Simulation summary

crystal; space group; case; theory; remark; result
4H-SiC; #186; pair made of a Si-on-C antisite and vanadium substituting for Si, 4H polytype, charge +1, on the C site with 4 Si at 1.89 Å and the Si site with 4 C at 1.88 to 1.89 Å, atom: Si with 3 Si at 2.20 Å and 1 V at 2.29 Å, part of the defect; PBEsol ΔSCF on r²SCAN geometries; "such values missed their lab check; the frozen core may make Si's shifts 10 to 20% too large"; core-level Si 2p binding-energy shift (relative to the mean over Si's sites in the perfect crystal) -2.20 eV
m-HfO2; -; pair made of Nb substituting for Hf and Si substituting for Hf, total spin moment of 1 μB in the +2 charge state and 0 μB in the +1 charge state; HISS; "the same atoms are lower as another defect; the host itself traps this carrier about as well; this method missed its lab check"; "transition level above valence band (+2/+1) 0.91 eV; transition level below conduction band (+2/+1) 5.67 eV"
reaction Ni(tmeda)Cl2* → Ni(CH3N(CH2)CH2CH2N(CH3)CH3)Cl2* + H* on Al/Ni-terminated NiAl(110) precovered with 11.0 H per nm²; -; 1.64 nm² cell, tmeda: tetramethylethylenediamine; optB88-vdW//rev-vdW-DF2; the same calculation in rev-vdW-DF2 missed its lab check on clean surfaces' barriers; "activation barrier from the adsorbed reactant 1.73 eV; energy of the transition state less that on the clean surface, both relative to the gas -0.01 eV"
gas-phase reaction MoH2Cp2 + SiCl4 → MoHCp2Cl + SiHCl3; -; -; PBE0-D3(BJ)//ωB97X-D3(BJ); not checked against measurements; reaction enthalpy at 298 K 27.2 kJ/mol
a-In2O3; -; "In atom (bonded to 6 O; 2.94 Å from the defect) at interstitial H (charge -1; as a hydroxyl; nearest metals In at 2.5 Å, In at 2.6 Å, In at 2.8 Å, In at 2.9 Å and In at 3.3 Å)"; LAK on r²SCAN geometries; "such values missed their lab check, which had only other elements; a learned potential made the glass; it may ionize in a larger cell; metals trap two of the electrons, and in HSE06 such forms are almost never as stable as charge +1; the sign means little, as η is near 1"; quadrupole coupling C_Q of ¹¹⁵In 187 MHz
amorphous In-Zn-O with In:Zn = 5:1; -; "H atom (of a hydroxyl; nearest O at 1.002 and 1.73 Å; its O has In at 2.14 Å (which has 4 O), In at 2.20 Å (5 O), In at 2.58 Å (6 O)) at an O vacancy holding two H (charge +2; as one H on metal and a hydroxyl; the missing O was bonded to 3 In; nearest metals In at 1.9 Å, In at 2.2 Å, In at 2.7 Å, In at 3.1 Å and In at 3.3 Å)"; LAK on r²SCAN geometries; "such values missed their lab check, which had only other elements; a learned potential made the glass"; "quadrupole coupling C_Q of ²H 0.186 MHz; field-gradient asymmetry η 0.04"
cubic Zn4SeS3; #215; Ta in an interstitial position, chemically ordered alloy, growth conditions giving the lowest formation energy, Δμ(Ta) = -0.25 eV with respect to elemental Ta; r²SCAN with HSE06 band edges; "a lower state may be missing; an unsure finite-size correction; not checked against measurements"; "formation energy with Fermi level at valence band top (charge +5) 0.33 eV; formation energy with Fermi level at valence band top (charge +4) 0.50 eV; formation energy with Fermi level at valence band top (charge +3) 0.40 eV"
cubic Ga3AlP4; #215; Si substituting for P, alloy with ordered site occupancies; HSE06; "not converged with the cell's size; not checked against measurements"; "zero phonon line (electron capture at charge 0) 2.03 eV; relaxation energy (electron capture at charge 0) 0.30 eV; mean phonon energy (electron capture at charge 0) 42 meV; lower bound on the Huang Rhys factor (electron capture at charge 0) 7.2; classical barrier to nonradiative capture (electron capture at charge 0) 2.47 eV; emission peak if radiative (electron capture at charge 0) 1.73 eV"
a 4-atom Bi cluster on θ-TaN(0001), with a full layer of NH in the places of the next N; -; unreacted with the surface; RPBE; "the same calculation in r2SCAN+rVV10 missed its lab check; an idealized termination"; energy of the heaped or upright form less the flat-lying form -1.59 eV
amorphous Ga-Zn oxide (Ga:Zn = 5:1); -; "O atom (neighbours Ga at 1.83 Å (which has 4 O), Ga at 1.87 Å (5 O), Ga at 1.93 Å (5 O); 2.48 Å from the defect) at an O vacancy holding two H (charge 0; as two H on metals; the missing O was bonded to 3 Ga; nearest metals Ga at 1.9 Å, Ga at 2.1 Å, Ga at 2.6 Å, Ga at 3.0 Å and Ga at 3.4 Å)"; r²SCAN ΔSCF; "not checked against measurements; a learned potential made the glass"; core-level O 1s binding-energy shift (relative to its element's mean in the defect-free film) -0.02 eV
a Ga dangling bond (backed by three N) with added F near the interface of Si3N4 on GaN(1-100); -; 0.6 Å into the GaN from interface 1; r²SCAN; "one site in one model; the site was built around H, so may be tight; a lower structure may be missing; the passivant also bonds to other atoms; not checked against measurements"; "binding energy (positive if bound) relative to interstitial F 5.6 Å into the GaN (Fermi level at mid-gap of GaN) 3.04 eV; binding energy (positive if bound) relative to interstitial F 5.6 Å into the GaN (Fermi level at the CBM of GaN) 3.04 eV"
short-circuited TiN(111)/Al0.67Sc0.33N(0001)/TiN(111) capacitor with a wurtzite film and Ti-terminated electrodes; -; 8 cation planes thick, ordered alloy with zigzag chains of the rarer cation, rock-salt TiN strained to fit the film, abrupt single-domain model, with 1/3 N removed and 1/3 O added for each outermost cation at its top interface; RPBE on r²SCAN+rVV10 geometries; "not checked against measurements; the electrode is strained by up to 5.6%; such voltages were far off in lab checks, mostly with the wrong sign"; built-in voltage (top electron barrier minus bottom, at zero displacement field) -0.54 V